Computed values

| crystal | space group | case | theory | bulk modulus [GPa] | measured |
|---|---|---|---|---|---|
| wurtzite CdTe | P63mc | at 3 GPa | PBEsol | 55 | CdTe (cubic ZnS type, F-43m) at ambient pressure: bulk modulus = 42 GPa (mean cation polyhedral modulus, equals crystal's by symmetry) |